First-principles data

r2SCAN+rVV10 run on AlSb (F-43m), interstitial B finished: shortest B–Al bond length, q = -1 = 2.11 Å